First-principles data

r2SCAN+rVV10 gives the (112) face of Ba<sub>3</sub>ZrS<sub>5</sub> (I4/mcm, #140) (terminated by half a layer of Ba<sub>4</sub>S<sub>2</sub>, with 2 S beneath) a surface energy per unit area of 0.66 J m-2. r2SCAN gives a Ti–Y defect pair (TiHf–YHf) in HfO<sub>2</sub> (Pca2<sub>1</sub>, #29) a binding energy E<sub>b</sub> (Ti<sub>Hf</sub><sup>×</sup> + Y<sub>Hf</sub><sup>×</sup> -> (Ti<sub>Hf</sub>-Y<sub>Hf</sub>)<sup>×</sup>, energy released on pairing) of 0.23 eV, a binding energy E<sub>b</sub> (Ti<sub>Hf</sub><sup>×</sup> + Y<sub>Hf</sub>′ -> (Ti<sub>Hf</sub>-Y<sub>Hf</sub>)′, energy released on pairing) of 0.13 eV, a binding energy E<sub>b</sub> (Ti<sub>Hf</sub>′ + Y<sub>Hf</sub>′ -> (Ti<sub>Hf</sub>-Y<sub>Hf</sub>)′′, energy released on pairing) of -0.09 eV and a binding energy E<sub>b</sub> (Ti<sub>Hf</sub>′′ + Y<sub>Hf</sub>′ -> (Ti<sub>Hf</sub>-Y<sub>Hf</sub>)′′′, energy released on pairing) of -0.30 eV. r2SCAN with HSE06 band edges predicts that Mg substituting for Sc (MgSc) in Sc<sub>2</sub>WO<sub>6</sub> (P4<sub>2</sub>/mnm, #136) (remark: further charges may be stable) has a no. of unpaired electrons for defect charge 0 of 1 and a no. of unpaired electrons for defect charge -1 of 0.00. r2SCAN predicts that the (10-12) surface of BaY2S3 (P-3m1) (ending in S over Y) has a work function φ of 1.91 eV. r2SCAN predicts that the (100) face of Hf<sub>4</sub>CuP (P4/mcc, #124) (terminated by half a layer of Cu, with Hf beneath) has a work function φ of 3.80 eV. RPA+ on r2SCAN's orbitals gives N migration by the interstitial mechanism in BeO (wurtzite, charge -1) (remark: this method missed its lab check) a ΔE<sub>m</sub> for three-dimensional migration of 1.71 eV. r2SCAN predicts that the (011) surface of Sr2ZnF6 (Cmce) (ending in half a plane of Sr over 3 F, half a plane of Sr, ZnF4 (out of Zn2F6) and 2 Sr and, on the other side, ending in ZnF2 (out of Zn2F6) over half a plane of Sr, 3 F, half a plane of Sr and Zn2F6) has an E − E<sub>VBM</sub> of occupied surface states of 0.36 eV, an energy of the lowest unoccupied surface state below the CBM of 0.87 eV and a mean direction-averaged surface stress (tensile positive) of 0.3 N/m. r2SCAN with HSE06 band edges predicts that the Ca self-interstitial (Ca<sub>i</sub>) in rock salt CaS (in the growth limit that most favours this defect) (remark: further charges may be stable) has an E<sub>form</sub> (E<sub>F</sub> at midgap) of 2.12 eV.